Calculated properties

We ran DFT-r2SCAN on Sc4BiTe3 (No. 65) and found that its unit cell dimension a is 8.372 Å, its unit-cell parameter b is 11.84 Å, its lattice constant c is 4.181 Å, its ρ_calc is 6.184 g cm⁻³, its average nearest-neighbor distance is 2.957 Å and its average distance from Sc to its 6 nearest neighbors is 2.959 Å.

When KRhSe2 (No. 160) is calculated with SevenNet-l3i5 (machine-learned potential), the stiffness matrix element C44 is 19.94 GPa and the ν (Hill average) is 0.310.

We ran HISS on Y6BS5(100) surface (No. 12) (film 9.4 angstroms in thickness) and found that its mean density of states in a window of roughly ±0.2 eV centred on E_F is 0.274 states/eV per atom.

We ran DFT-HSE06 on a neutral Te monovacancy (VTe) (site 5 of 6) in MgCd6SeTe6 (No. 160) (42-site supercell) and found that its calculated maximum bandgap in the neighbourhood of the Fermi energy is 1.474 eV and its calculated energy separation between the highest filled and lowest empty states is 1.474 eV.